Calculated properties

crystal	symmetry	system	method	result
orthorhombic MgPd5	Cmmm	+2.4% (001) biaxial strain	AM05	D(E) averaged from about 0.2 eV below to about 0.2 eV above E_F 1.039 states/eV per atom; strain-induced change in total energy 7.086 meV per atom; mean in-plane stress σ_∥ (positive = tensile) 2.595 GPa
rhombohedral VMoO2	R-3m	-	r²SCAN	formation energy from the elements -1.65 eV atom⁻¹
BeZn3SeTe2S	Pmm2	-	r²SCAN	ρ_calc 5.105 g cm⁻³; avg. NN distance r_NN 2.373 Å; cell parameter a 4.029 Å; b-axis lattice constant 8.093 Å; lattice parameter c 5.699 Å; average distance d_avg from Te to the 4 nearest atoms 2.557 Å
monoclinic PbCd2SeTe2	Cm	-0.75% [010] uniaxial strain	PET-OMAD-S (machine-learned potential)	mean atomic volume 35.2 Å^3/atom